Simulation summary

At the r²SCAN+rVV10 level, the (101) surface of Ag2CdSiTe2Se2 [Fmm2] (ending in Se over CdSi, from the bulk band edges) shows an IP of 6.0 eV.
According to DFT-r2SCAN, the (001) surface plane of dicalcium magnesium disilicate [#113] (top layer half a plane of Ca, then 2 O, from the bulk band edges) has an IP of 4.1 eV.